Computed values

r²SCAN gives La2Bi4O9 (C2) a static k value of 39.9.
r²SCAN gives CaZrF6 (Cmme) (remark: has imaginary modes) a high-frequency dielectric constant ε_∞ of 2.42, a refractive index (RI) of 1.56, a birefringence δ of 0.005, a sub-bandgap reflectance of 0.047, an electronic polarizability volume of 7.85 Å³ per formula unit and a highest polar LO phonon frequency of 645 cm⁻¹.
HSE06 with spin–orbit coupling predicts that holes in HfPtSi (Pnma) has a thermopower S with 1e+18 carriers/cm³ at room temperature of -10 uV/K, a thermopower S with 1e+19 carriers/cm³ at room temperature of -8 uV/K, a thermopower S with 1e+20 carriers/cm³ at room temperature of 12 uV/K and a thermopower S with 1e+21 carriers/cm³ at room temperature of 51 uV/K.
r²SCAN predicts that CaMgB14 (Imma) (calculated at 600 K) has a 50% thermal conductivity accumulation frequency at 100 nm grain size of 216 cm⁻¹ and a 90% thermal conductivity accumulation frequency at 100 nm grain size of 520 cm⁻¹.
r²SCAN gives La2TeO6 (P212121) (calculated at 600 K) a 3rd-order/2nd-order force ratio in percent for thermal displacements with classical statistics of 20, a four-phonon percentage of the total scattering rate of heat-carrying phonons of 7 and an off-diagonal contribution to lattice thermal conductivity in percent of 27.
r²SCAN gives Sr2(NO3)(OH)3 (P-62m) (remark: without LO-TO splitting) a highest Γ-point phonon frequency of 3801 cm⁻¹.
r²SCAN gives Ba6Zn7F26 (C2/m) a K of 69 GPa.
r²SCAN predicts that SrTa2O6 (P4/mmm) (at 600 K) has a 3rd-order/2nd-order force ratio in percent for thermal displacements with classical statistics of 19, a four-phonon percentage of the total scattering rate of heat-carrying phonons of 21 and an off-diagonal contribution to lattice thermal conductivity in percent of 19.